First-principles data

Calculations on bis(ethylcyclopentadienyl)ruthenium adsorbed on a full inhibitor layer of pivalic acid (bound by tBuCOOH + OH* → C5H9O2* + H2O; 0.7 per nm²) on methylated amorphous SiO2 (a model of SiOCH), with 2.8 Si-CH3 and 1.4 OH per nm² (1.45 nm² cell, gas at 10 Pa) with transition-state theory on r2SCAN+rVV10 (remark: not checked against measurements; one patch of a glass that a learned potential made; the slab may have a lower form; with estimated vibrations) yield a log10 of the equilibrium fractional coverage by the intact molecule at 250 °C, ignoring reactions of -8.0.

With transition-state theory on ωB97M-V//r2SCAN+rVV10, we obtain for WF6 adsorbed on a full inhibitor layer of acetic acid (bound by AcOH + OH* → C2H3O2* + H2O; 5.4 per nm²), less one molecule per cell, on amorphous Al2O3 with 7.2 OH per nm² (1.11 nm² cell, gas at 10 Pa) (remark: not checked against measurements; one patch of a glass that a learned potential made; the reference layer relaxed to a lower form; the slab has a lower form; with estimated vibrations) a log10 of the equilibrium fractional coverage by the intact molecule at 400 °C, ignoring reactions of -8.3.

With transition-state theory on rev-vdW-DF2//r2SCAN+rVV10, we obtain for (benzene)(1,3-cyclohexadiene)ruthenium adsorbed on a full inhibitor layer of acetylacetone (enol) (bound by Hacac + NH2* → C5H7O2* + NH3; 3.4 per nm²) on amorphous Si3N4 with 4.3 NH2 and 4.3 NH per nm² (1.16 nm² cell, gas at 10 Pa) (remark: not checked against measurements; one patch of a glass that a learned potential made; the slab has a lower form; with estimated vibrations) a log10 of the equilibrium fractional coverage by the intact molecule at 250 °C, ignoring reactions of -9.7.

Calculations on MoOCl4 adsorbed on Ru(0001) with a (2×2) overlayer of 0.25 ML O in hcp hollow sites (supercell area 1.01 nm², p_gas = 10 Pa) with transition-state theory on rev-vdW-DF2//r2SCAN+rVV10 (remark: not checked against measurements) yield a log10 of the equilibrium fractional coverage by the intact molecule at 250 °C, ignoring reactions of 0.0.

Calculations on SiH2I2 adsorbed on a full inhibitor layer of butanethiol (bound by BuSH → C4H9* + S* + ½ H2; 2.7 per nm²) on W(110) (clean surface) (supercell area 1.48 nm², p_gas = 10 Pa) with transition-state theory on optB88-vdW//r2SCAN+rVV10 (remark: not checked against measurements; with estimated vibrations) yield a log10 of the equilibrium fractional coverage by the intact molecule at 400 °C, ignoring reactions of -8.5.

With transition-state theory on rev-vdW-DF2//r2SCAN+rVV10, we obtain for Mo(CO)6 adsorbed on a full inhibitor layer of hexafluoroacetylacetone (enol) (bound by Hhfac → C5HO2F6* + ½ H2; 2.6 per nm²), less one molecule per cell, on Mo(110) (clean surface) (supercell area 1.54 nm², p_gas = 10 Pa) (remark: not checked against measurements; with estimated vibrations) a log10 of the equilibrium fractional coverage by the intact molecule at 250 °C, ignoring reactions of -7.4.

With transition-state theory on ωB97M-V//r2SCAN+rVV10, we obtain for methoxo(methyl)bis(methylcyclopentadienyl)hafnium adsorbed on a full inhibitor layer of acetylacetone (enol) (bound by Hacac + OH* → C5H7O2* + H2O; 3.3 per nm²) on amorphous HfO₂ film surface with an areal OH density of 6.7/nm² (supercell area 1.19 nm², p_gas = 10 Pa) (remark: not checked against measurements; one patch of a glass that a learned potential made; with estimated vibrations) a log10 of the equilibrium fractional coverage by the intact molecule at 250 °C, ignoring reactions of -7.5.

Calculations on MoO2Cl2 adsorbed on a full inhibitor layer of 3-hexyne (bound by hexyne → C6H9* + ½ H2; 2.8 per nm²), less one molecule per cell, on TiN(100) (clean surface) (supercell area 1.78 nm², p_gas = 10 Pa) with transition-state theory on rev-vdW-DF2//r2SCAN+rVV10 (remark: not checked against measurements; its electronic state is in doubt; with estimated vibrations) yield a log10 of the equilibrium fractional coverage by the intact molecule at 400 °C, ignoring reactions of 0.0.